Computed values

Randomly distributed substitutional Si on Co sites in cobalt (Co) (P6₃/mmc) (c = 12.0/100 per lattice site, FM starting guess) was studied in LDA on PBEsol geometries, where its average local moment magnitude equals 1.09 μB and its max. abs. site magnetic moment equals 1.52 μB.